DFT results

Crystal; System; Theory; Remark; Activation energy of non-dissociative desorption at 250 °C (Arrhenius) [eV]; log10 of the molecular desorption rate constant in s⁻¹ at 150 °C; log10 of the molecular desorption rate constant in s⁻¹ at 250 °C
non-crystalline HfO2 with 6.7 surface OH groups per square nanometer; "trimethylgallium adsorbed on a full inhibitor layer of butanethiol (bound by BuSH + OH* → C4H9S* + H2O; 3.3 per nm²), 1.19 nm² supercell"; transition-state theory on rev-vdW-DF2//r2SCAN+rVV10; "not checked against measurements; one patch of a glass that a learned potential made; with estimated vibrations"; 0.81; 10.3; 12.1